Simulation summary

disordered RuO2 layer on Ru(0001), with 3.8 OH per nm² (a model of ruthenium's native oxide) versus amorphous SiO2 with 4.1 OH per nm², initial uptake of HfCl4 after the inhibitor bis(dimethylamino)dimethylsilane (100 Pa; a layer with a one-molecule gap in each cell wherever it stays), precursor at 10 Pa
functional: transition-state theory on rev-vdW-DF2//r2SCAN+rVV10 (no better than guessing on published processes)
remark: this method missed its lab check on sticking probabilities; first steps on ideal surfaces, not a film's selectivity; one patch of a glass that a learned potential made; the slab has a lower form; this approach missed its lab check on selectivity; uptake on SiO2 may be too high; uptake on oxidised Ru is rough
log10 of the uptake rate on oxidised Ru over that on SiO$_2$ at 150 °C: 2.3
log10 of the uptake rate on oxidised Ru over that on SiO$_2$ at 250 °C: 2.8